Calculated properties

[PBEsol] TaNbO5 (#10) (remark: doubtful): conduction-band effective mass = 0.64 mₑ
[mBJ] akimotoite (magnesium metasilicate): conduction-band effective mass = 0.43 mₑ
[LDA] SnSi2O6 (#21), at a pressure of 12 GPa: conduction-band effective mass = 0.47 mₑ
[PBE] Sn2GeSi3N8 (#6): conduction-band effective mass = 0.33 mₑ
[PBE] LiBiHf2O6 (#121), at a pressure of 4 GPa: conduction-band effective mass = 0.44 mₑ
[r²SCAN] ScPb2TaO6 (#25), uniaxially strained by +1% along [001]: conduction-band effective mass = 0.35 mₑ
[PBE+D3(BJ)] In3GaSe2S2 (P3m1), -3.6% biaxial strain in the (0001) plane: conduction-band effective mass = 0.14 mₑ
[r²SCAN] Al5BN6 (P3m1), at 5 GPa: conduction-band effective mass = 0.38 mₑ
[PBE] LaSnAlTiO6 (F-43m), -2.4% uniaxial strain along [001]: conduction-band effective mass = 1.12 mₑ
[PBE] AlB3N4 (#115), under biaxial strain of +3% in the (110) plane, other dimensions fixed: conduction-band effective mass = 0.49 mₑ
[PBEsol] Zn3SeTe2 (Imm2): conduction-band effective mass = 0.08 mₑ
[revPBE+D3(BJ)] AgBiSeTe (#160), -1.2% (11-20) biaxial strain (remark: doubtful: the k-points may have missed a band edge, or a crossing of bands): conduction-band effective mass = 0.36 mₑ